| Crystal | Space group | System | Functional | Remark | Result |
|---|---|---|---|---|---|
| CrHfF6 | I4/mmm | - | r²SCAN+U | - | site magnetic moment (max.) 3.17 μB; μ_0M_s 0.00 T; ferromagnetic stabilization energy relative to the lowest competing magnetic order -1 meV per magnetic atom |
| copper zinc indium selenide (CuZn2InSe4) | I-42m | - | r²SCAN+rVV10, without spin-orbit coupling, over all directions | - | conduction-band effective mass 0.10 mₑ |
| α-Cr2SrO4 | - | - | DFT (r2SCAN) | - | calculated density 4.86 g cm⁻³; decomposition energy (negative if stable) -59 meV per atom; atomisation energy per atom 5.56 eV per atom |
| yttrium niobium oxide (YNb3O9) | C2/c | - | DFT (r2SCAN) | - | net magnetization 0.0 μB per atom |
| SmAlGe2O7 | P21/c | - | hybrid DFT (HSE06) | - | formation enthalpy -2.5 eV per atom |
| titanium gallium silicide (Ti2GaSi3) | Amm2 | - | DFT (r2SCAN) | - | calculated density 4.75 g cm⁻³; decomposition energy (negative if stable) 10 meV per atom; atomisation energy per atom 4.90 eV per atom; DOS at E_F 0.32 per eV per atom |
| ordered Mg0.8Cd0.2Se | I-4 | - | r²SCAN+rVV10 | - | calculated density 3.79 g cm⁻³; decomposition energy (negative if stable) 19 meV per atom; atomisation energy per atom 3.51 eV per atom |
| vanadium silicide (V5Si) | Cmmm | - | DFT (r2SCAN) | - | average formation energy E_f for a vacancy set 2.07 eV |
| cadmium zinc sulfide (Cd2ZnS3) | Cc | - | a search for surface states (r²SCAN+rVV10) | may differ on a face or cut of like energy | calculated intrusion of empty surface bands into the bulk gap 0.00 eV; calculated extension of filled surface states into the gap from the valence band edge 0.00 eV; calculated combined extension of occupied and unoccupied surface states into the gap 0.00 eV |
| AsSe2 | C2 | - | DFT (r2SCAN) | - | atomic volume 29 Å³ per atom |
| Ir2NbAl intermetallic | P4/mmm | - | DFT (r2SCAN) | - | atomic volume 15 Å³ per atom |
| ordered HgI1.5Br0.5 | Cm | (100) surface plane | r²SCAN+rVV10 | - | specific surface energy 0.2 J m⁻² |